a single V adatom on Mo(110); r²SCAN+rVV10 (remark: functionals disagree on its spin); distance to the nearest Mo atom (at the easiest hop's saddle) 2.42 Å; height above the clean surface's outermost atom (at the easiest hop's saddle) 1.93 Å; Bader charge (at the easiest hop's saddle) 0.42 e; magnitude of its Hirshfeld spin moment (at the easiest hop's saddle) 2.42 μB